With RPBE ΔSCF on r2SCAN+rVV10 geometries, we obtain for a C atom (bonded to 2 H and 2 C; one of 2 alike) of intact adsorbed BuNH2 on Mo(110) surface with a 1/2 ML (2×1) oxygen overlayer in threefold sites (coverage 0.89 × 10¹⁴ cm⁻²) (remark: not checked against measurements; the hole is probably overscreened in this small cell) a core-level C 1s binding-energy shift (relative to C bonded to 2 H and 2 C in gaseous BuNH2, a mean over 2 such atoms, after adding the adsorbate-free surface's work function) of -0.32 eV.

Calculations on a C atom (in C4H15HfN2O3Si; bonded to 3 H and N; C-N 1.45 Å) of the adsorbed product of the step Hf-O-H* + SiH(NMe2)3 → Hf-O-SiH(NMe2)2* + HNMe2 (earlier: HfCl4 binds at O-H and loses Cl as HCl, then H2O replaces the grafted group's Cl with OH, releasing HCl (three times)) on (101) surface of α-cristobalite SiO2 with a single-silanol density of 4.9 nm⁻² (coverage 0.61 × 10¹⁴ cm⁻²) with HSE06 ΔSCF on r2SCAN+rVV10 geometries (remark: not checked against measurements; the product may have lower forms) yield an EB(C 1s) − EB(C 1s, C bonded to 3 H and N in gas-phase SiH(NMe2)3) of -0.12 eV.

With r2SCAN ΔSCF on r2SCAN+rVV10 geometries, we obtain for a C atom (in C5HF6O2; bonded to O and 2 C, and to O of the surface) of reacted hexafluoroacetylacetone (enol) (split into C5HF6O2 (on Hf and O) and H (on O)) on bare monoclinic HfO2(001) (coverage 0.95 per nm²) (remark: not checked against measurements; the surface is metastable, as it has a lower form; other products may be lower) a relative C 1s binding energy (zero at C bonded to O and 2 C in Hhfac vapour, 1.23, 1.43 and 1.54 Å from the neighbouring heavy atoms) of -0.56 eV, an initial-state part of the C 1s shift (relative to C bonded to O and 2 C in gaseous Hhfac, 1.23, 1.43 and 1.54 Å from its heavy neighbours) of 0.68 eV and a final-state (screening) part of the C 1s shift (relative to C bonded to O and 2 C in gaseous Hhfac, 1.23, 1.43 and 1.54 Å from its heavy neighbours) of -1.24 eV.

Calculations on a C atom (bonded to 2 H and N) of gaseous N-methylmethanimine (MeNCH2) (isolated molecular species) with CCSD(T) with a fixed core hole on r2SCAN+rVV10 geometries yield a C 1s chemical shift referenced to the carbon atom bonded to 4 H in the free CH4 molecule of 1.15 eV.

With RPBE ΔSCF on r2SCAN+rVV10 geometries, we obtain for a C atom (in C2H6N; bonded to 3 H and N; one of 2 alike) of the adsorbed product of the step Ti(NMe2)4 → Ti(NMe2)3* + NMe2* on bare W(110) slab (coverage 0.88 × 10¹⁴ cm⁻²) (remark: not checked against measurements; the product may have lower forms) a core-level C 1s binding-energy shift (relative to C bonded to 3 H and N in gaseous Ti(NMe2)4, a mean over 8 such atoms, after adding the adsorbate-free surface's work function) of -0.76 eV.

Calculations on a C atom (in C9H24N3Zr; bonded to 3 H and N; one of 3 alike) of the adsorbed product of the step O-H* + Zr(NEtMe)4 → O-Zr(NEtMe)3* + HNEtMe on (0001)-oriented α-Al2O3 with its surface hydroxylated to 15.3 bridging OH per nm² (coverage 0.73 × 10¹⁴ cm⁻²) with r2SCAN ΔSCF on r2SCAN+rVV10 geometries (remark: not checked against measurements; the product may have lower forms) yield a C 1s BE shift relative to the average over 4 C atoms with 3 H and one N neighbor in free Zr(NEtMe)4 molecules of -1.42 eV, an initial-state part of the C 1s shift (relative to C bonded to 3 H and N in gaseous Zr(NEtMe)4, a mean over 4 such atoms) of -0.69 eV and a final-state (screening) part of the C 1s shift (relative to C bonded to 3 H and N in gaseous Zr(NEtMe)4, a mean over 4 such atoms) of -0.73 eV.

Calculations on a C atom (bonded to 2 H, N and C; C-N 1.47 Å, C-C 1.52 Å; one of 3 alike) of intact adsorbed Zr(NEtMe)4 on bare Ir(111) slab (coverage 0.63 × 10¹⁴ cm⁻²) with r2SCAN ΔSCF on r2SCAN+rVV10 geometries (remark: not checked against measurements) yield a core-level C 1s binding-energy shift (relative to C bonded to 2 H, N and C in gaseous Zr(NEtMe)4, after adding the adsorbate-free surface's work function) of -0.58 eV, an initial-state part of the C 1s shift (relative to C bonded to 2 H, N and C in gaseous Zr(NEtMe)4, after adding the adsorbate-free surface's work function) of 1.84 eV and a final-state (screening) part of the C 1s shift (relative to C bonded to 2 H, N and C in gaseous Zr(NEtMe)4, after adding the adsorbate-free surface's work function) of -2.42 eV.

Calculations on a C atom (in C2H6GaO; bonded to 2 H, C and Ga) of the adsorbed product of the step O-GaEt2* + H2O → O-GaEt(OH)* + C2H6 (earlier: GaEt3 binds at O-H and loses Et as C2H6) on hydroxylated β-Ga2O3(010), with 5.8 terminal OH and 5.8 bridging OH per nm² (coverage 0.73 per nm²) with PBEsol ΔSCF on r2SCAN+rVV10 geometries (remark: not checked against measurements; the product may have lower forms) yield a C 1s binding energy shift referenced to C bonded to 2 H, C and Ga in gaseous triethylgallium of -0.12 eV.